Computed values

We ran derived from HSE06, and from the study of a defect (r2SCAN+rVV10, against HSE06's band edges) on Si on Ga's site in Ga2Te3 (Cc) and found that its ionized Si defect formation energy at EF = E_CBM is 1.53 eV.